Compound	Space group	System	Functional	Calculated minimum vertical band gap [eV]	lab value
Cu2O	No. 224	(111) surface, slab thickness = 9.8 Å	HSE	1.927	bulk Cu2O (Pn-3m): band gap = 2.1 eV (direct)
chalcopyrite CuInSe2	-	(110) surface, slab thickness = 6.1 Å	LDA	0.998	bulk CuInSe2 (chalcopyrite, I-42d): band gap = 1.02 eV
rhombohedral BiAlO3	No. 161	(11-20) surface, slab thickness = 10.8 Å	HSE06@PBE	3.617	-
cubic AlP	-	(110) surface, slab thickness = 9.7 Å	GGA-PBE	1.330	bulk AlP (zincblende, F-43m): smallest direct gap = 3.58 eV (300 K)